The point defect Ti$_{\mathrm{Sc}}$ (site 1 of 2) in monoclinic AlInN$_{4}$Sc$_{2}$ (P2/m) (-0.5% biaxial strain in the (001) plane (indexed on the ordered cell), 1 in 8) was studied in r2SCAN, where its theoretical widest gap in the density of states around E$_{F}$ equals 1.648 eV and its theoretical energy separation between the highest filled and lowest empty states equals 0.000 eV.